A Sc-on-Mo substitution (Sc_Mo) in Mo1 S2 Te2 W1 (P21/m, No. 11) (1 in 4) was studied in r2SCAN+D3(BJ), where its substitution energy equals -1.57 eV. Within PET-OMat-S (machine-learned potential), a Mn-on-vanadium substitution (Mn_V) in Nb-V-Au compound Nb2VAu2 (I4/mmm, No. 139) (1 in 5) is found to have a substitution energy of 0.29 eV. A Ta-on-vanadium substitution (Ta_V) in Y-V-Ir compound Y2VIr3 (R-3m, No. 166) (1 in 4) was studied in PET-OMAD-S (machine-learned potential), where its substitution energy equals -0.20 eV. Within HSE06, a W-on-Ta substitution (W_Ta) in C5 Si3 Ta1 Ti1 (P3m1, No. 156) (1 in 4) (remark: doubtful: it includes the strain energy of another functional's geometry) is found to have a substitution energy of 0.96 eV. Within r2SCAN, a Ni-on-Co substitution (Ni_Co) in Mn-Co compound Mn3Co (P4/mmm, No. 123) (1 in 8) (remark: doubtful: the cell may not be fully relaxed) is found to have a substitution energy of 0.25 eV. A Ta-on-Ca substitution (Ta_Ca) in calcium aluminum oxide Ca3AlO (Pm-3m, No. 221) (1 in 24) was studied in MACE-MPA-0 (machine-learned potential), where its substitution energy equals 2.25 eV. Within vdW-DF3-opt1, Hg substituting for Cd in chalcopyrite CdSiAs2 (I-42d) (1 in 10) is found to have a substitution energy of 0.49 eV. A Hf-on-Zr substitution (Hf_Zr) (13-fold site) in zirconium tin oxide Zr6Sn2O (P4/mnc, No. 128) (1 in 24) was studied in BEEF-vdW (remark: doubtful: it includes the strain energy of another functional's geometry), where its substitution energy equals 0.29 eV. Zn substituting for Cu in SrAuCuSi2 (I-4m2) (1 in 5) was studied in LDA (remark: doubtful: it includes the strain energy of another functional's geometry), where its substitution energy equals -0.07 eV. Within mBEEF, a Ga-on-Ge substitution (Ga_Ge) (5-fold site) in barium platinum germanide BaPtGe3 (I4mm, No. 107) (1 in 15) (remark: doubtful: it includes the strain energy of another functional's geometry) is found to have a substitution energy of -0.06 eV. Within r2SCAN+D3(BJ), a Cd-on-Bi substitution (Cd_Bi) in pyroxene-type BiGaO3 (1 in 8) is found to have a substitution energy of 1.79 eV. A Ni-on-Co substitution (Ni_Co) in La-Co-Sn compound La5CoSn (P4/mmm, No. 123) (1 in 4) was studied in HSE06, where its substitution energy equals -0.95 eV. Within PBEsol, a Mo-on-Zn substitution (Mo_Zn) (site 3 of 3) in alpha-Zn3P2 (P42/nmc, No. 137) (1 in 24) is found to have a substitution energy of 1.76 eV. A vanadium-on-Ta substitution in Ta-Nb-Mo compound TaNb2Mo3 (Cmm2, No. 35) (1 in 4) was studied in PET-OMAD-S (machine-learned potential), where its substitution energy equals 0.05 eV. Au substituting for Hf (6-fold site) in Hf3Ge2 (P4/mbm) (1 in 18) was studied in PBEsol, where its substitution energy equals 2.40 eV. Rb substituting for K (site 1 of 2) in K3Ta2PbO9 (P-3m1) (1 in 6) was studied in r2SCAN, where its substitution energy equals 0.37 eV.